Crystal  Symmetry  Case  Functional  Remark  Result
monoclinic HfO2  P21/c  La on Hf's site next to interstitial Cu, charge -2, atom: O with 1 Cu at 2.00 Å, 2 Hf at 2.07 to 2.13 Å, 1 La at 2.43 Å and 1 O at 2.59 Å, 2.0 Å from the defect  HSE06 ΔSCF on r2SCAN geometries  such values missed their lab check  O 1s BE shift referenced to the same crystallographic site in the pristine host -1.00 eV; O 1s binding energy minus its site-averaged value in the defect-free lattice -1.26 eV
tantalum replacing aluminum at a Σ9 (221)/[1-10] symmetrical tilt grain boundary in NiAl with the CsCl structure  -  1.35 solute atoms per nm²  r2SCAN + Landauer transport  this method missed its lab check on pure metals' clean boundaries; a lower structure may exist; may not be converged  solute-induced increase in specific grain boundary resistance 0.050 fΩ m²; specific resistance (resistance × area) 1.16 fΩ m²; average reflection probability R 55.2 %; specific Landauer conductance (per unit area) 0.4748 ×10¹⁵ S/m²
amorphous In-Ga-Zn oxide (In:Ga:Zn = 1:3:6)  -  Zn atom (bonded to 4 O; 3.97 Å from the defect) at an O vacancy holding one H (charge -1; as H on metal; the missing O was bonded to 1 Ga and 3 Zn; nearest metals Zn at 1.5 Å, Ga at 1.7 Å, Zn at 2.0 Å, Zn at 2.3 Å and Ga at 3.4 Å)  LAK on r2SCAN geometries  such values missed their lab check; a learned potential made the glass; metals trap two of the electrons, and in HSE06 such forms are almost never as stable as charge +1  QCC C_Q for Zn-67 23.9 MHz
Al(C₂H₅)Cl₂_ads → Al(C₂H₅)Cl_ads + Cl_ads on aluminum-terminated Ni₂Al₃(10-11)  -  -  harmonic transition-state theory on optB88-vdW//rev-vdW-DF2  the same calculation in rev-vdW-DF2 missed its lab check on barriers  base-10 logarithm of the forward reaction rate constant in s⁻¹ at 200 °C 9.2; base-10 logarithm of the forward reaction rate constant in s⁻¹ at 300 °C 9.9; base-10 logarithm of the forward reaction rate constant in s⁻¹ at 400 °C 10.4; 300 °C reverse rate constant per site at unit coverages, log10(k/s⁻¹) 11.4; log10 γ at 300 °C, γ = reaction probability per gas-surface collision 0.0
rutile TiO₂  -  fluorine on the oxygen site (F(O)), net spin 0 μB at charge +1 and 1 μB at charge 0  DD-r2SCAN  depends on the cell's size; such values missed their lab check  reorganization energy in charge state +1, from the optimized geometry of charge state 0 0.97 eV; SHR in charge state +1, from the geometry of charge state 0 23; effective harmonic phonon energy of the q = +1 potential energy curve in the +1/0 configuration coordinate diagram 36 meV; effective harmonic phonon energy of the q = 0 potential energy curve in the +1/0 configuration coordinate diagram 32 meV
GaSb  F-43m, No. 216  substitutional C on the Sb site at the Sb-core 30° Shockley partial, Burgers vector 1/6⟨112⟩, line along ⟨110⟩, glide plane (111), core structure: glide set, with its core atoms paired along the line, one defect per 17.3 Å of line  r²SCAN  this method missed its lab check in Si; includes the potential of a charged line, which depends on the cell  binding energy to the dislocation (positive = attractive) at a Fermi level 0.09 eV above the VBM 0.62 eV; binding energy to the dislocation (positive = attractive) at a Fermi level 0.36 eV above the VBM 0.62 eV
HfSiO₄  I4₁/amd, No. 141  silicon on the hafnium site complexed with yttrium on the hafnium site (Si(Hf)–Y(Hf)), charge -2, spin 1/2, about C1 symmetry, nucleus: O with 2 Si at 1.65 to 1.74 Å and 1 Y at 2.32 Å, 1.74 Å from the atom with the most spin  HSE  -  p-orbital spin population in the atom's PAW sphere 0.032 electrons
rhombohedral BaTiO₃  R3m, No. 160  antimony on the barium site (Sb(Ba))  G0W0@r2SCAN + r2SCAN relaxation energies  the host's gap is unsure; not converged with the cell's size; not checked against measurements  (+1/+3) charge transition level above the VBM 0.72 eV